1. wurtzite cobalt(II) oxide (P63mc): r2SCAN+U quadrupole coupling size (O) 0.099 MHz, highest NQR line (O) 0.026 MHz
2. Ba3CaS4 (P4/mmm): HSE06 computed least direct gap 3.02 eV, computed band gap with spin-orbit coupling 2.98 eV